Computed values

| Formula | Case | Method | Remark | Result |
|---|---|---|---|---|
| amorphous Al2O3 with 7.2 OH per 100 Å² of surface | reaction Mo(CO)6 → Mo(CO)5* + CO at a full inhibitor layer of hexafluoroacetylacetone (enol) (bound by Hhfac + OH* → C5HO2F6* + H2O; 2.7 per nm²), 1.11 nm² slab cell, gas phase at 10 Pa | transition-state theory on r2SCAN+rVV10 | not checked against measurements; from a constrained structure, not a true saddle; one patch of a glass that a learned potential made; the slab has a lower form; with estimated vibrations | log10 of the forward prefactor in s⁻¹ at 250 °C, with the adsorbed state as the initial state 12.3; log10 k_fwd (k_fwd in s⁻¹, adsorbed reactant) at 250 °C -54.8 |
| Pd(111) surface carrying 1.3 adsorbed hydrogen atoms per nm², with no termination before adsorption | 0.79 nm² slab cell | r2SCAN+rVV10 | its electronic state is in doubt; r2SCAN+rVV10's magnetism here may be an artefact; this method missed its lab check on level shifts | electron work function 5.29 eV; Φ(modified) − Φ(unmodified) 0.04 eV |